We ran r2SCAN+rVV10 on α-quartz SiO2(10-10) with 7.6 vicinal silanols per nm², after adsorbing 1.5 HCl per nm² (1.31 nm² cell) (remark: from a provisional projection) and found that its arithmetic mean of the Cl-H ICOHP over added Cl atoms bonded to 1 H is -7.26 eV and its mean chlorine–hydrogen bond order (ICOBI) for added chlorine bound to 1 H is 0.77.
When an Y–H defect pair (Y_Zr–H_i) in zircon (ZrSiO4) (charge 0, C1 symmetry, local vibrational mode: the 3rd highest of 4, in a phonon gap) is calculated with r²SCAN (remark: the structure may be metastable in r2SCAN), the mode kinetic energy fraction on O at 0.99 Å from the defect's H is 0.45, the fractional contribution of the defect's hydrogen atom to the kinetic energy of the mode is 0.26, the kinetic energy distribution (KED) fraction for one silicon atom in the vicinity of the defect is 0.20 and the tilt of the defect H atom's oscillation direction away from the c-axis is 41 deg.